Computed values

Crystal, Symmetry, Theory, Remark, ΔH_mix relative to Y3Sb2Se (Immm) and Y3As2Se (Immm) [meV per atom]
Y3SbAsSe, C2, optB88-vdW, doubtful: it includes the strain energy of another functional's geometry, 15.71